PBEsol ΔSCF on r2SCAN+rVV10 geometries gives a surface Ti atom (bonded to 5 N, and to O of the adsorbate; 0.2 Å above the adsorbate-free surface's top heavy atom; one of 2 alike) beside reacted H2O2 (split into 2 × OH (on Ti)) on pristine TiN (100) facet (at a coverage of 0.86/nm²) (remark: its lab check passed, but had no case like this; other products may be lower) a core-level Ti 2p3/2 binding-energy shift (relative to the substrate's own line) of 0.71 eV.